formula, space group, theory, result
Cu2HfTe2S, C2/m, r2SCAN, field gradient Vzz (Hf) -16.4 ×10²¹ V/m²; field gradient's asymmetry (Hf) 0.09; quadrupole coupling size (Hf) 1335 MHz; highest NQR line (Hf) 286 MHz; field gradient Vzz (S) -8.21 ×10²¹ V/m²; field gradient's asymmetry (S) 0.07
V2Ni6Cu, "P4_2/mnm, tetragonal", r2SCAN, field gradient Vzz (V) 0.93 ×10²¹ V/m²; field gradient's asymmetry (V) 0.44; quadrupole coupling size (V) 1.16 MHz; highest NQR line (V) 0.245 MHz; field gradient Vzz (Cu) -2.96 ×10²¹ V/m²; field gradient's asymmetry (Cu) 0.16
Pd2CuAu3, Cmmm, r2SCAN, field gradient Vzz (Cu) -0.29 ×10²¹ V/m²; field gradient's asymmetry (Cu) 0.58; quadrupole coupling size (Cu) 1.56 MHz; highest NQR line (Cu) 0.821 MHz
C15H12CdN4O4, "P-1, triclinic", r2SCAN+rVV10, field gradient Vzz (Cd) 7.71 ×10²¹ V/m²; field gradient's asymmetry (Cd) 0.82
V4CAs2N, P-3m1, r2SCAN, field gradient Vzz (N) -0.03 ×10²¹ V/m²
Y2IrIn, "P4/mmm, tetragonal", r2SCAN, field gradient Vzz (Y) 0.34 ×10²¹ V/m²; field gradient's asymmetry (Y) 0.00; field gradient Vzz (In) -8.14 ×10²¹ V/m²; field gradient's asymmetry (In) 0.00; quadrupole coupling size (In) 152 MHz; highest NQR line (In) 25.3 MHz
TlCoVS3, "P2_1/m, monoclinic", r2SCAN, field gradient Vzz (Tl) 14.1 ×10²¹ V/m²; field gradient's asymmetry (Tl) 0.61; field gradient Vzz (Co) -4.40 ×10²¹ V/m²; field gradient's asymmetry (Co) 0.31; quadrupole coupling size (Co) 44.7 MHz; highest NQR line (Co) 9.49 MHz
Sc6PS5, "C2/m, monoclinic", r2SCAN, field gradient Vzz (P) -0.11 ×10²¹ V/m²; field gradient's asymmetry (P) 0.53